DFT results

Task: estimate the r2SCAN+rVV10 result for Cs3InBr6 (space group P4_2/m, tetragonal).
Answer: hole mass (in the ab plane) 6.7 m_e and hole mass (along c) 7.4 m_e

Q: What does r2SCAN+rVV10 give for K2P3 (space group Fmmm, orthorhombic)?
A: The hole mass (along b) is 0.50 m_e, the hole mass (along a) is 0.69 m_e and the hole mass (along c) is 2.2 m_e.

Task: estimate the r2SCAN+U result for CrSbF4 (space group Pmn2_1, orthorhombic).
Answer: hole mass (along c) 0.97 m_e, hole mass (along b) 1.4 m_e and hole mass (along a) 7.4 m_e

Q: What does DFT-r2SCAN give for Zn2NCl (space group Pna21)?
A: The hole mass (along a) is 0.82 m_e, the hole mass (along b) is 3.0 m_e and the hole mass (along c) is 5.7 m_e.

Task: estimate the r2SCAN+rVV10 result for Tl3HgNp3S8 (space group P-1, triclinic).
Answer: hole mass (at 7° from [11−1]) 1.0 m_e, hole mass (at 11° from [1−11]) 5.2 m_e and hole mass (at 11° from [1−1−1]) 14 m_e

Task: estimate the r2SCAN+rVV10 result for C13H12ClNO (space group P2_1, monoclinic).
Answer: hole mass (at 5° from a) 6.7 m_e, hole mass (along b) 17 m_e and hole mass (at 5° from the normal to the ab plane) 23 m_e

Q: What does DFT-r2SCAN give for Y6PoO12 (space group R-3, rhombohedral)?
A: The hole mass (in the ab plane) is 3.6 m_e and the hole mass (along c) is 17 m_e.

Task: estimate the r2SCAN+rVV10 result for RbBrCl4 (space group P-1, triclinic).
Answer: hole mass (at 4° from b) 3.8 m_e, hole mass (at 15° from the normal to the ab plane) 9.8 m_e and hole mass (at 15° from a) 49 m_e